{"compound": "PbMgSe2", "space_group": "P4/mmm, tetragonal", "method": "SevenNet-0 (machine-learned potential)", "bulk modulus K [GPa]": 59}
{"compound": "Sn2SrBa2O7", "space_group": "I4/mmm, tetragonal", "method": "rigid-ion Morse (force field)", "bulk modulus K [GPa]": 118}
{"compound": "Kr", "space_group": "P63/mmc", "method": "DFT-LDA", "bulk modulus K [GPa]": 7, "lab value": "Kr (fcc, Fm-3m): bulk modulus = 3.5 GPa"}
{"compound": "AuPdSc2", "space_group": "P4/mmm, tetragonal", "method": "PET-OMat-S (machine-learned potential)", "bulk modulus K [GPa]": 106}
{"compound": "Zn3CuBa", "space_group": "Pm-3m, cubic", "method": "MACE-MPA-0 (machine-learned potential)", "bulk modulus K [GPa]": 39}
{"compound": "AgWHf", "space_group": "P4/nmm, tetragonal", "method": "DFT (PBEsol)", "bulk modulus K [GPa]": 177}
{"compound": "pyrite-type NiP2", "method": "DFT (PBEsol)", "bulk modulus K [GPa]": 165}
{"compound": "HfAc2N2S2", "space_group": "I4/mmm, tetragonal", "method": "SevenNet-l3i5+D3(BJ) (machine-learned potential)", "bulk modulus K [GPa]": 138}
{"compound": "Y2MgSe4", "space_group": "I-4, tetragonal", "method": "HSE06 hybrid DFT", "bulk modulus K [GPa]": 20}
{"compound": "PtLaO4", "space_group": "P-1, triclinic", "method": "PET-OMat-S (machine-learned potential)", "bulk modulus K [GPa]": 78}
{"compound": "MnV2B4", "space_group": "Immm", "method": "DFT (PBEsol)", "bulk modulus K [GPa]": 286}
{"compound": "Sn4Au2La3", "space_group": "C2/m, monoclinic", "method": "r2SCAN meta-GGA", "bulk modulus K [GPa]": 66}